DFT results

Within DFT (PBEsol), Sr3CaFe4O12 (Amm2) is found to have a DOS near EF (about ±0.4 eV) of 0.265 states/eV per atom, a spin polarization ratio near the Fermi energy of -32.82 % and a largest on-site spin moment of 2.571 μ_B. Within BEEF-vdW, W2Mo2Ni (P1) is found to have a DOS near EF (about ±0.4 eV) of 1.039 states/eV per atom. CrMoCN (P-3m1) was studied in DFT (PBEsol), where its DOS near EF (about ±0.4 eV) equals 0.391 states/eV per atom. The point defect v_{Ni}[0] (4-fold site) in Zr2PtNi3Si4 (P-4m2) (40-atom supercell) was studied in hybrid DFT (HSE06), where its DOS near EF (about ±0.4 eV) equals 0.288 states/eV per atom.